Calculated properties

| crystal | system | theory | remark | ΔE_uptake of the ligand [eV] |
|---|---|---|---|---|
| α-phase AlF₃(112̄0) | reaction Al(NH3)* + NH3(g) → Al(NH3)2* at a top Al atom (originally bonded to 5 F), 1.39 nm² supercell | HSE06-D3(BJ)//r²SCAN+rVV10 | not checked against measurements; a state may be metastable | -1.37 |
| (110) face of rutile SnO₂ without adsorbates | reaction Sn(dmae)* + Hdmae(g) → Sn(dmae)2* + H* (on O) (dmae = 2-dimethylaminoethoxide) at a top Sn atom (originally bonded to 5 O), 1.29 nm² supercell | ωB97M-V//r²SCAN+rVV10 | not checked against measurements; a state may be metastable; crowded by its periodic images; sensitive to the slab's thickness | -0.64 |
| GaF3(01-12) at its sixfold site | reaction GaBr2* + F* + HBr(g) → GaBr3* + HF(g) at a top Ga atom (originally bonded to 6 F), 2.01 nm² cell | RPBE//r²SCAN+rVV10 | not checked against measurements; a state may be metastable | 0.63 |
| SnF₄(001) facet | reaction Sn(HCOO)2* + F* + HCOOH(g) → Sn(HCOO)3* + HF(g) at a top Sn atom (originally bonded to 6 F), 1.65 nm² supercell | HSE06-D3(BJ)//r²SCAN+rVV10 | not checked against measurements | 0.05 |
| amorphous HfOF2 | reaction Hf(acac)* + F* + Sn(acac)2(g) → Hf(acac)2* + SnF(acac)(g) at a top Hf atom (originally bonded to 6 F), 1.39 nm² cell | HSE06-D3(BJ)//r²SCAN+rVV10 | not checked against measurements; a state may be metastable; one site of one small amorphous model | -0.63 |
| fluorinated (1̄11) facet of m-HfO₂ carrying 18.3 F per square nanometre | reaction HfCl3* + F* + HCl(g) → HfCl4* + HF(g) at a top Hf atom (originally bonded to 6 F; already out on the surface, 6.3 Å from its lattice site), surface: rebuilt, cell area: 1.31 nm² | ωB97M-V//r²SCAN+rVV10 | not checked against measurements; a state may be metastable; includes a rearrangement of the surface; the surface has many rebuilt forms, and lower ones may exist; the surface is metastable, as it has a lower form | 0.51 |
| CdF2(111) | reaction Cd* + F* + HBr(g) → CdBr* + HF(g) at a top Cd atom (originally bonded to 7 F), 1.50 nm² cell | ωB97M-V//r²SCAN+rVV10 | not checked against measurements | -1.01 |
| bare bixbyite Y2O3(111) | reaction YCl3(CH3CN)* + CH3CN(g) → YCl3(CH3CN)2* at a top Y atom (originally bonded to 5 O), 1.94 nm² cell | rev-vdW-DF2//r²SCAN+rVV10 | not checked against measurements; a state may be metastable | -0.32 |
| fluorinated anatase TiO₂(101), with 10.3 F per nm² | reaction Ti* + F* + SiH4(g) → TiH* + SiH3F(g) at a top Ti atom (originally bonded to 4 O and 2 F), 1.16 nm² supercell | ωB97M-V//r²SCAN+rVV10 | not checked against measurements; a state may be metastable | 0.68 |
| CuCl(110) facet | reaction Cu* + N2H4(g) → Cu(N2H4)* at a top Cu atom (originally bonded to 3 Cl), 1.60 nm² supercell | HSE06-D3(BJ)//r²SCAN+rVV10 | not checked against measurements; the whole slab distorted, so it may not be the real surface | -0.84 |
| non-crystalline ZrF₄ | reaction Zr(C2H5)2* + F* + C2H6(g) → Zr(C2H5)3* + HF(g) at a top Zr atom (originally bonded to 6 F), 1.39 nm² supercell | ωB97M-V//r²SCAN+rVV10 | not checked against measurements; one site of one small amorphous model | 2.85 |
| unpassivated MgO(100) surface | reaction MgCl2* + PEt3(g) → MgCl2(PEt3)* at a top Mg atom (originally bonded to 5 O), 1.41 nm² supercell | HSE06-D3(BJ)//r²SCAN+rVV10 | not checked against measurements; a state may be metastable | -1.27 |
| bare rutile GeO2(110) | reaction Ge(HCOO)* + HCOOH(g) → Ge(HCOO)2* + H* (on O) at a top Ge atom (originally bonded to 5 O), 1.43 nm² cell | ωB97M-V//r²SCAN+rVV10 | not checked against measurements; a state may be metastable; sensitive to the slab's thickness | -0.10 |
| Fe(110) + adatom | reaction FeCl2* + CO(g) → FeCl2(CO)* at the added Fe atom (originally bonded to 4 Fe), 1.44 nm² supercell | r²SCAN+rVV10 | not checked against measurements; a ligand lies nearer to the terrace than to the adatom; a state may be metastable | -2.29 |
| clean α-Fe₂O₃(011̄2) surface | reaction Fe* + Hhfac(g) → Fe(hfac)* + H* (on O) at a top Fe atom (originally bonded to 5 O), 1.35 nm² supercell | ωB97M-V//r²SCAN+rVV10 | not checked against measurements | -2.75 |
| CuBr(110) | reaction Cu* + CO(g) → Cu(CO)* at a top Cu atom (originally bonded to 3 Br), 1.78 nm² cell | rev-vdW-DF2//r²SCAN+rVV10 | not checked against measurements; the whole slab distorted, so it may not be the real surface | -0.93 |
| GaN(0001) with 75 % Cl coverage relative to top-layer Ga | reaction Ga(acnac)* + Cl* + Hacnac(g) → Ga(acnac)2* + HCl(g) (acnac = 4-iminopent-2-en-2-olate) at a top Ga atom (originally bonded to 3 N and 2 Cl), 1.05 nm² supercell | RPBE//r²SCAN+rVV10 | not checked against measurements; a state is an ion pair, not a neutral adsorbed molecule; a state may be metastable; crowded by its periodic images; the polar slab has an unscreened field | 1.64 |
| LaCl₃(101̄0) facet | reaction La(tfac)* + Cl* + Htfac(g) → La(tfac)2* + HCl(g) (tfac = trifluoroacetylacetonate) at a top La atom (originally bonded to 8 Cl), 1.96 nm² supercell | ωB97M-V//r²SCAN+rVV10 | not checked against measurements | -0.44 |
| CaF₂(111) facet | reaction Ca* + F* + CH3OH(g) → Ca(OCH3)* + HF(g) at a top Ca atom (originally bonded to 7 F), 1.52 nm² supercell | ωB97M-V//r²SCAN+rVV10 | not checked against measurements | 0.80 |
| (010) YF₃ with one additional YF₃ unit | reaction YCl2* + F* + HCl(g) → YCl3* + HF(g) at the added Y atom (originally bonded to 6 F), 1.66 nm² supercell | rev-vdW-DF2//r²SCAN+rVV10 | not checked against measurements; a state may be metastable | 0.30 |
| MnCl₂(101̄4) facet | reaction Mn(CH3CN)* + CH3CN(g) → Mn(CH3CN)2* at a top Mn atom (originally bonded to 5 Cl), 1.58 nm² supercell | rev-vdW-DF2//r²SCAN+rVV10 | not checked against measurements; a state may be metastable | -0.52 |
| HfF₄(1̄11) facet | reaction Hf(CH3)2* + F* + CH4(g) → Hf(CH3)3* + HF(g) at a top Hf atom (originally bonded to 6 F), 1.78 nm² supercell | HSE06-D3(BJ)//r²SCAN+rVV10 | not checked against measurements | 2.95 |
| LaF₃(0001) facet | reaction La(acnac)* + F* + Hacnac(g) → La(acnac)2* + HF(g) (acnac = 4-iminopent-2-en-2-olate) at a top La atom (originally bonded to 9 F), 1.33 nm² supercell | r²SCAN+rVV10 | not checked against measurements; a state may be metastable | 0.53 |
| SrF₂(111) facet | reaction Sr* + F* + SiBr4(g) → SrBr* + SiFBr3(g) at a top Sr atom (originally bonded to 7 F), 1.29 nm² supercell | ωB97M-V//r²SCAN+rVV10 | not checked against measurements | -0.87 |
| amorphous SiO2 with 1.4 free OH per nm² | reaction Si* + HCOOH(g) → Si(HCOO)* + H* (on O) at a top Si atom (originally bonded to 4 O), 1.45 nm² cell | RPBE//r²SCAN+rVV10 | not checked against measurements; a state may be metastable; one patch of a glass that a learned potential made; the site is in a strained three-membered ring; the surface is metastable, as it has a lower form | -0.82 |
| bare Cu2O(111) | reaction CuCl(NH3)* + NH3(g) → CuCl(NH3)2* at a top Cu atom (originally bonded to 1 O), 1.24 nm² cell | RPBE//r²SCAN+rVV10 | not checked against measurements; a state may be metastable; another spin state is close in energy; its electronic state is in doubt | -0.48 |
| ZnF₂(110) facet | reaction Zn(OiPr)* + F* + iPrOH(g) → Zn(OiPr)2* + HF(g) at a top Zn atom (originally bonded to 5 F), 1.65 nm² supercell | r²SCAN+rVV10 | not checked against measurements; a state may be metastable | 0.55 |
| NiF2(110) | reaction Ni* + F* + Si(CH3)3(OCH3)(g) → Ni(OCH3)* + SiF(CH3)3(g) at a top Ni atom (originally bonded to 5 F), 1.20 nm² cell | RPBE//r²SCAN+rVV10 | not checked against measurements | -0.41 |
| sixfold-coordinated site on ScF₃(100) | reaction Sc(Me2amd)2* + F* + H(Me2amd)(g) → Sc(Me2amd)3* + HF(g) (Me2amd = N,N'-dimethylacetamidinate) at a top Sc atom (originally bonded to 6 F), 1.62 nm² supercell | HSE06-D3(BJ)//r²SCAN+rVV10 | not checked against measurements; a state may be metastable | 1.41 |
| LiF(100) facet | reaction Li* + F* + CH3SH(g) → Li(SCH3)* + HF(g) at a top Li atom (originally bonded to 5 F), 1.18 nm² supercell | ωB97M-V//r²SCAN+rVV10 | not checked against measurements | 1.51 |
| bare α-Al2O3(0001) | reaction AlCl3* + pyridine(g) → AlCl3(py)* (py = pyridine) at a top Al atom (originally bonded to 3 O), 1.37 nm² cell | HSE06-D3(BJ)//r²SCAN+rVV10 | not checked against measurements; a state may be metastable | 1.04 |
| F-terminated bixbyite In₂O₃(111) (3.4 F nm⁻²) | reaction In(CH3COO)* + F* + CH3COOH(g) → In(CH3COO)2* + HF(g) at a top In atom (originally bonded to 3 O and 3 F), 1.78 nm² supercell | RPBE//r²SCAN+rVV10 | not checked against measurements; a state may be metastable | 0.60 |